* La3Au4Zn4 (Immm), (011)-oriented surface, terminated by LaZn over Au: r²SCAN directionally averaged tensile surface stress 0.5 N/m
* Mn3Pt (I4/mmm), (101) surface, ending in half a plane of Mn over Mn and Pt: r²SCAN directionally averaged tensile surface stress 1.6 N/m
* L12 NbZn3 (Pm-3m), (110)-oriented surface, terminated by a half-occupied layer of Zn over NbZn: r²SCAN directionally averaged tensile surface stress 1.0 N/m
* UCo2P2 (P4/nmm), (001)-oriented surface, terminated by a half-occupied layer of P over Co: r²SCAN directionally averaged tensile surface stress 2.7 N/m
* C14H20CuN4O12Zn (P-1), (-111)-oriented surface, terminated by H over H, O, H2O2, H and C2H: r²SCAN+rVV10 directionally averaged tensile surface stress 0.3 N/m
* PtSbS (P213), (110)-oriented surface, terminated by S over Pt2SbS: r²SCAN directionally averaged tensile surface stress 1.0 N/m
* CrH16C8O2Br2 (P-1), (001)-oriented surface, terminated by a half-occupied layer of H over a half-occupied layer of H and C: r²SCAN+rVV10 directionally averaged tensile surface stress 0.0 N/m
* Y4AuTe3 (Cmmm), (110)-oriented surface, terminated by a half-occupied layer of Te over 2 Y: r²SCAN+rVV10 directionally averaged tensile surface stress 0.1 N/m
* Fe10Si (C2/m), (51-1)-oriented surface, terminated by Fe10Si over Fe10Si: r²SCAN directionally averaged tensile surface stress 1.6 N/m
* MgCu4Sn (F-43m), (100) surface, ending in half a plane of Mg over 2 Cu: r²SCAN directionally averaged tensile surface stress 0.3 N/m
* Zr21S8 (I4/m), (001) surface, ending in Zr21S8 over Zr21S8: r²SCAN directionally averaged tensile surface stress 1.7 N/m
* RhIn3 (P42/mnm), (100) surface, ending in half a plane of In over RhIn2: r²SCAN directionally averaged tensile surface stress 1.4 N/m